First-principles data

| Formula | Symmetry | Theory | Remark | Highest-frequency Γ mode without LO–TO splitting [cm^-1] |
|---|---|---|---|---|
| ordered KBr₀.₅I₀.₅ | R3̄m, #166 | DFT-HSE06 | without LO-TO splitting | 131 |